First-principles data

Calculations on N on Si's site near the interface of SiO2 on Si(001) (model 3) (z = 0.8 Å into amorphous SiO2, with z = 0 at interface 1) with HISS (remark: one site in one model; includes a wider rearrangement of the stack; its rebonding leaves an atom further out short of a bond; the same calculation in HSE06 missed its lab check) yield an ε(+1/0) − E_VBM, Si of 0.51 eV and an ε(0/-1) − E_VBM, Si of 1.25 eV.
Calculations on one Bi adatom at the A step of Ni(111), the step with a square microfacet with transition-state theory on r2SCAN+rVV10 with RPBE's prefactor (remark: this method missed its lab check on barriers) yield a single-path rate of adatom descent at the step via the hopping mechanism at 25 °C of 1600 s⁻¹, a single-path rate of adatom descent at the step via the hopping mechanism at 100 °C of 94000 s⁻¹, a single-path rate of adatom descent at the step via the hopping mechanism at 250 °C of 9.6e+06 s⁻¹ and a single-path rate of adatom descent at the step via the hopping mechanism at 400 °C of 1.3e+08 s⁻¹.
Calculations on CHCC(ads) → CH(ads) + C2(ads) on mixed-terminated (Si/Ti) Ti5Si3(0001) with rev-vdW-DF2 (remark: not checked against measurements; the program warned about an electronic state; an adsorbed atom has sunk below the surface) yield a ΔrE for separately adsorbed species of -1.58 eV.
With binary-encounter-Bethe (BEB) theory on G0W0 levels//ωB97X-D3(BJ), we obtain for gaseous AsF (name: arsenic monofluoride) (remark: not checked against measurements) an electron energy at the ionization cross section maximum of 75 eV.